{"formula": "amorphous InGaZnO4 quenched at 270 K/ps", "case": "O atom (bonded to 1 In and 2 Ga; 2.63 Å from the defect) at an O vacancy holding one H (charge +1; as H on metal; the missing O was bonded to 2 In and 1 Zn; nearest metals Zn at 1.9 Å, In at 2.1 Å, In at 2.3 Å, Ga at 3.2 Å and Ga at 3.3 Å)", "xc": "HSE06 on r²SCAN geometries", "remark": "such values missed their lab check; a learned potential made the glass", "¹⁷O C_Q [MHz]": 5.51}